Computed values

We ran r2SCAN meta-GGA on Ba4CeRh3O12 (space group C2/m) and found that its electrons per atom (filled shells, Ba 5p) is 5.9, its band centre from the Fermi level (filled shells, Ba 5p) is -11.76 eV, its electrons per atom (filled shells, Ce 5d) is 1.7, its band centre from the Fermi level (filled shells, Ce 5d) is -3.63 eV, its electrons per atom (filled shells, Ce 4f) is 1.0 and its band centre from the Fermi level (filled shells, Ce 4f) is -2.14 eV.

When monoclinic Rb3Ca(AsO4)2 (space group C2/m, no. 12) is calculated with r2SCAN meta-GGA, the electrons per atom (filled shells, O 2p) is 5.0 and the band centre from the valence band top (filled shells, O 2p) is -1.65 eV.

When CoSn-type RhPb is calculated with r2SCAN meta-GGA, the electrons per atom (filled shells, Rh 4d) is 8.4, the band centre from the Fermi level (filled shells, Rh 4d) is -2.36 eV, the electrons per atom (filled shells, Pb 6s) is 1.6, the band centre from the Fermi level (filled shells, Pb 6s) is -9.19 eV, the electrons per atom (filled shells, Pb 6p) is 2.3 and the band centre from the Fermi level (filled shells, Pb 6p) is -3.38 eV.

When orthorhombic YSbTe (space group Pnma, no. 62) is calculated with r²SCAN+rVV10, the electrons per atom (filled shells, Y 4d) is 2.0, the electrons per atom (filled shells, Sb 5s) is 1.7, the band centre from the valence band top (filled shells, Sb 5s) is -9.41 eV, the electrons per atom (filled shells, Sb 5p) is 3.4, the band centre from the valence band top (filled shells, Sb 5p) is -3.10 eV and the electrons per atom (filled shells, Te 5s) is 1.7.

We ran r2SCAN meta-GGA on monoclinic Mg3Ga8 (space group C2/m, no. 12) and found that its electrons per atom (filled shells, Ga 4s) is 1.2, its band centre from the Fermi level (filled shells, Ga 4s) is -5.93 eV, its electrons per atom (filled shells, Ga 4p) is 2.3 and its band centre from the Fermi level (filled shells, Ga 4p) is -3.79 eV.

We ran r2SCAN meta-GGA on Ca2CoIrN2 (space group Pmmm) and found that its electrons per atom (filled shells, Co 3d) is 7.6, its band centre from the Fermi level (filled shells, Co 3d) is -2.14 eV, its electrons per atom (filled shells, Ir 5d) is 7.7, its band centre from the Fermi level (filled shells, Ir 5d) is -2.72 eV, its electrons per atom (filled shells, N 2p) is 4.4 and its band centre from the Fermi level (filled shells, N 2p) is -4.56 eV.

When tetragonal YScAgAu (space group P4mm, no. 99) is calculated with r2SCAN meta-GGA, the electrons per atom (filled shells, Y 4d) is 2.2, the band centre from the Fermi level (filled shells, Y 4d) is -2.19 eV, the electrons per atom (filled shells, Sc 3d) is 1.8, the band centre from the Fermi level (filled shells, Sc 3d) is -2.09 eV, the electrons per atom (filled shells, Ag 4d) is 9.7 and the band centre from the Fermi level (filled shells, Ag 4d) is -5.23 eV.

When monoclinic Ca2ZnSn2 (space group C2/m, no. 12) is calculated with r2SCAN meta-GGA, the electrons per atom (filled shells, Zn 3d) is 10, the band centre from the Fermi level (filled shells, Zn 3d) is -7.93 eV, the electrons per atom (filled shells, Sn 5s) is 1.7, the band centre from the Fermi level (filled shells, Sn 5s) is -7.74 eV, the electrons per atom (filled shells, Sn 5p) is 3.9 and the band centre from the Fermi level (filled shells, Sn 5p) is -2.55 eV.

We ran r2SCAN meta-GGA on tetragonal Nb5Ge3 and found that its electrons per atom (filled shells, Nb 4d) is 4.3, its band centre from the Fermi level (filled shells, Nb 4d) is -2.33 eV, its electrons per atom (filled shells, Ge 4s) is 1.2, its band centre from the Fermi level (filled shells, Ge 4s) is -9.54 eV, its electrons per atom (filled shells, Ge 4p) is 2.8 and its band centre from the Fermi level (filled shells, Ge 4p) is -3.69 eV.

When monoclinic Ba2Ru3B5 (space group C2, no. 5) is calculated with r2SCAN meta-GGA, the electrons per atom (filled shells, Ba 5p) is 5.9, the band centre from the Fermi level (filled shells, Ba 5p) is -13.40 eV, the electrons per atom (filled shells, Ru 4d) is 7.2, the band centre from the Fermi level (filled shells, Ru 4d) is -2.97 eV, the electrons per atom (filled shells, B 2p) is 2.5 and the band centre from the Fermi level (filled shells, B 2p) is -3.89 eV.

We ran r2SCAN meta-GGA on Fe2As3P (space group Pm) and found that its electrons per atom (filled shells, P 3p) is 3.4 and its band centre from the valence band top (filled shells, P 3p) is -3.64 eV.

We ran r2SCAN meta-GGA on trigonal Ba2La2MgTi3O12 (space group P-3, no. 147) and found that its electrons per atom (filled shells, Ti 3d) is 2.0, its band centre from the valence band top (filled shells, Ti 3d) is -2.96 eV, its electrons per atom (filled shells, O 2p) is 5.0 and its band centre from the valence band top (filled shells, O 2p) is -1.95 eV.

We ran r²SCAN+rVV10 on monoclinic MnN4H8Cl2 (space group C2/m, no. 12) and found that its electrons per atom (filled shells, Cl 3p) is 5.7 and its band centre from the valence band top (filled shells, Cl 3p) is -3.08 eV.

When Y2Co12P7 (space group P-6) is calculated with r2SCAN meta-GGA, the electrons per atom (filled shells, Y 4d) is 2.5, the band centre from the Fermi level (filled shells, Y 4d) is -3.62 eV, the electrons per atom (filled shells, Co 3d) is 7.9, the band centre from the Fermi level (filled shells, Co 3d) is -2.39 eV, the electrons per atom (filled shells, P 3p) is 3.7 and the band centre from the Fermi level (filled shells, P 3p) is -5.49 eV.

When tetragonal SrZn2Ga2 (space group I4/mmm, no. 139) is calculated with r2SCAN meta-GGA, the electrons per atom (filled shells, Zn 3d) is 10, the band centre from the Fermi level (filled shells, Zn 3d) is -7.46 eV, the electrons per atom (filled shells, Ga 4s) is 1.4, the band centre from the Fermi level (filled shells, Ga 4s) is -5.99 eV, the electrons per atom (filled shells, Ga 4p) is 2.8 and the band centre from the Fermi level (filled shells, Ga 4p) is -2.76 eV.

When MnPtTiO6 (space group P-31c) is calculated with r²SCAN+U, the electrons per atom (filled shells, Mn 3d) is 4.8, the band centre from the valence band top (filled shells, Mn 3d) is -4.54 eV, the electrons per atom (filled shells, Pt 5d) is 7.6, the band centre from the valence band top (filled shells, Pt 5d) is -4.34 eV, the electrons per atom (filled shells, Ti 3d) is 1.9 and the band centre from the valence band top (filled shells, Ti 3d) is -4.07 eV.

When orthorhombic LuInO3 (space group Pnma, no. 62) is calculated with r2SCAN meta-GGA, the electrons per atom (filled shells, Lu 5d) is 1.2, the band centre from the valence band top (filled shells, Lu 5d) is -2.57 eV, the electrons per atom (filled shells, Lu 4f) is 14, the band centre from the valence band top (filled shells, Lu 4f) is -1.97 eV, the electrons per atom (filled shells, In 5s) is 0.5 and the band centre from the valence band top (filled shells, In 5s) is -4.83 eV.

We ran r²SCAN+rVV10 on triclinic C15H15N3O3S (space group P-1, no. 2) and found that its electrons per atom (filled shells, C 2p) is 2.8, its band centre from the valence band top (filled shells, C 2p) is -4.69 eV, its electrons per atom (filled shells, H 1s) is 0.6, its band centre from the valence band top (filled shells, H 1s) is -5.91 eV, its electrons per atom (filled shells, O 2p) is 4.7 and its band centre from the valence band top (filled shells, O 2p) is -3.01 eV.

We ran r²SCAN+rVV10 on monoclinic Cs2CeY2S6 (space group C2/m, no. 12) and found that its electrons per atom (filled shells, S 3p) is 4.8 and its band centre from the valence band top (filled shells, S 3p) is -1.16 eV.

When cubic MoFeSb (space group F-43m, no. 216) is calculated with r2SCAN meta-GGA, the electrons per atom (filled shells, Sb 5p) is 3.5 and the band centre from the Fermi level (filled shells, Sb 5p) is -4.87 eV.

When monoclinic La4PdO7 (space group C2/m, no. 12) is calculated with r2SCAN meta-GGA, the electrons per atom (filled shells, O 2p) is 4.8 and the band centre from the valence band top (filled shells, O 2p) is -2.16 eV.

When monoclinic CaNi9Si3 (space group C2/m, no. 12) is calculated with r2SCAN meta-GGA, the electrons per atom (filled shells, Ni 3d) is 8.9, the band centre from the Fermi level (filled shells, Ni 3d) is -2.02 eV, the electrons per atom (filled shells, Si 3p) is 3.2 and the band centre from the Fermi level (filled shells, Si 3p) is -4.95 eV.

We ran r²SCAN+rVV10 on SbOF (space group Pbca) and found that its electrons per atom (filled shells, Sb 5s) is 1.6, its band centre from the valence band top (filled shells, Sb 5s) is -5.66 eV, its electrons per atom (filled shells, Sb 5p) is 1.4, its band centre from the valence band top (filled shells, Sb 5p) is -3.49 eV, its electrons per atom (filled shells, O 2p) is 5.0 and its band centre from the valence band top (filled shells, O 2p) is -3.15 eV.

We ran r2SCAN meta-GGA on tetragonal Y3Ga2Ge3 (space group I4cm, no. 108) and found that its electrons per atom (filled shells, Y 4d) is 2.2, its band centre from the Fermi level (filled shells, Y 4d) is -2.43 eV, its electrons per atom (filled shells, Ga 4s) is 1.1, its band centre from the Fermi level (filled shells, Ga 4s) is -6.40 eV, its electrons per atom (filled shells, Ga 4p) is 2.1 and its band centre from the Fermi level (filled shells, Ga 4p) is -3.35 eV.